Calculated properties

formula; symmetry; system; method; remark; result
Al2Lu; No. 227; Al_Lu; DFT (r2SCAN); -; "relaxation volume (96-site supercell) -5.7 Å³; Bader charge of the antisite Al atom -0.06 e"
AlAs (aluminum arsenide); -; V_Al–Si_Al pair, in the lowest form on its migration path; DFT (r2SCAN); not checked against measurements; "relaxation volume (charge -2, Fermi level at the valence band top) -14.7 Å³; relaxation volume (charge -2, Fermi level at the conduction band bottom) -8.4 Å³"
alpha-aluminum oxide; -; Be_Al, in its lowest form at each charge; DFT (r2SCAN); not checked against measurements; "relaxation volume (charge -1, Fermi level at the valence band top) -0.4 Å³; relaxation volume (charge -1, Fermi level at the conduction band bottom) -8.3 Å³; slope of the formation energy with tensile biaxial strain in the (001) plane (charge -1, Fermi level at the valence band top) -17 meV/%; slope of the formation energy with tensile strain under uniaxial stress along [100] (charge -1, Fermi level at the valence band top) -6 meV/%"
monoclinic gallium(III) oxide; -; As_i, in the lowest form on its migration path; DFT (PBEsol); "a rival form or path lies close; not checked against measurements"; "relaxation volume (charge +3, Fermi level at the valence band top) 20.6 Å³; relaxation volume (charge +3, Fermi level at the conduction band bottom) 42.6 Å³"
InGaZnO4 (IGZO); No. 10; V_O–Zn_Ga pair, with its cations ordered, in its lowest form at each charge; DFT (r2SCAN); not checked against measurements; "relaxation volume (charge +1, Fermi level at the valence band top) 4.5 Å³; relaxation volume (charge +1, Fermi level at the conduction band bottom) 7.7 Å³; slope of the formation energy with tensile biaxial strain in the (001) plane (charge +1, Fermi level at the valence band top) -73 meV/%; slope of the formation energy with tensile strain under uniaxial stress along [100] (charge +1, Fermi level at the valence band top) -43 meV/%"
Hf2Si; I4/mcm; interstitial N; DFT (r2SCAN); -; "relaxation volume (192-site supercell) 9.3 Å³; distance from the defect atom to the nearest Hf atom 2.04 Å"
Si (silicon); -; O_i–C_Si pair, in its lowest form at each charge; DD-r²SCAN; -; "relaxation volume (charge 0) -13.8 Å³; slope of the formation energy with tensile biaxial strain in the (001) plane (charge 0, minimum over orientations) 94 meV/%; slope of the formation energy with tensile biaxial strain in the (001) plane (charge 0, maximum over orientations) 115 meV/%; slope of the formation energy with tensile strain under uniaxial stress along [110] (charge 0, minimum over orientations) -6 meV/%; slope of the formation energy with tensile strain under uniaxial stress along [110] (charge 0, maximum over orientations) 105 meV/%"
CuAl2 (copper dialuminide); No. 140; Mo_Al; DFT (r2SCAN); -; "relaxation volume (192-site supercell) -2.2 Å³; distance from the defect atom to the nearest Al atom 2.55 Å; displacement of the Mo defect atom from the center of its site 0.36 Å; Bader charge of the Mo defect atom -0.61 e"
CuAu-type InGaAs2; -; V_Ga–Si_Ga pair, an ordered alloy, in its lowest form at each charge; DD-r²SCAN; not checked against measurements; "relaxation volume (charge -1, Fermi level at the valence band top) -15.6 Å³; relaxation volume (charge -1, Fermi level at the conduction band bottom) -31.6 Å³; slope of the formation energy with tensile biaxial strain in the (001) plane (charge -1, Fermi level at the valence band top) 44 meV/%; slope of the formation energy with tensile strain under uniaxial stress along [100] of the tetragonal cell (charge -1, Fermi level at the valence band top, minimum over orientations) 18 meV/%; slope of the formation energy with tensile strain under uniaxial stress along [100] of the tetragonal cell (charge -1, Fermi level at the valence band top, maximum over orientations) 25 meV/%"
alpha-quartz silicon dioxide; -; Br_O, in its lowest form at each charge; hybrid DFT (HSE06); not checked against measurements; "relaxation volume (charge +1, Fermi level at the valence band top) 22.0 Å³; relaxation volume (charge +1, Fermi level at the conduction band bottom) 38.9 Å³; slope of the formation energy with tensile biaxial strain in the (001) plane (charge +1, Fermi level at the valence band top) -79 meV/%; slope of the formation energy with tensile strain under uniaxial stress along [100] (charge +1, Fermi level at the valence band top, minimum over orientations) -67 meV/%; slope of the formation energy with tensile strain under uniaxial stress along [100] (charge +1, Fermi level at the valence band top, maximum over orientations) -21 meV/%"
NiAl; Pm-3m; Cl migration by the interstitial mechanism, at the highest saddle for diffusion in three dimensions, Cl next to 2 Ni and 3 Al; DFT (r2SCAN); rough, from a coarse k-mesh; relaxation volume 25.9 Å³
Ta; Im-3m; Sb on Ta's site; DFT (PBEsol); this method missed its lab check; "relaxation volume 2.8 Å³; slope of the formation energy with tensile biaxial strain in the (110) plane -35 meV/%; slope of the formation energy with tensile strain under uniaxial stress along [100] -10 meV/%"
Ir (iridium); No. 225; Mo_Ir; DFT (r2SCAN); -; "relaxation volume (216-site supercell) 0.9 Å³; distance from the defect atom to the nearest Ir atom 2.70 Å; Bader charge of the Mo defect atom 1.23 e"
4H-silicon carbide; -; Ag_i, in the lowest form on its migration path; DFT (PBEsol); "a rival form or path lies close; not checked against measurements"; "relaxation volume (charge +1, Fermi level at the valence band top) 18.5 Å³; relaxation volume (charge +1, Fermi level at the conduction band bottom) 18.7 Å³"
GaP (gallium(III) phosphide); -; H_i–H_i pair, in its lowest form at each charge; DD-r²SCAN; not checked against measurements; "relaxation volume (charge 0) 6.0 Å³; slope of the formation energy with tensile biaxial strain in the (001) plane (charge 0, minimum over orientations) -48 meV/%; slope of the formation energy with tensile biaxial strain in the (001) plane (charge 0, maximum over orientations) -34 meV/%; slope of the formation energy with tensile strain under uniaxial stress along [110] (charge 0, minimum over orientations) -24 meV/%; slope of the formation energy with tensile strain under uniaxial stress along [110] (charge 0, maximum over orientations) -17 meV/%"
wurtzite AlN; P63mc; Mo on Al's site, in its lowest form at each charge; DFT (r2SCAN); not checked against measurements; "relaxation volume (charge +1, Fermi level at the valence band top) 5.6 Å³; relaxation volume (charge +1, Fermi level at the conduction band bottom) 12.3 Å³; slope of the formation energy with tensile biaxial strain in the (001) plane (charge +1, Fermi level at the valence band top) -73 meV/%; slope of the formation energy with tensile strain under uniaxial stress along [100] (charge +1, Fermi level at the valence band top) -26 meV/%"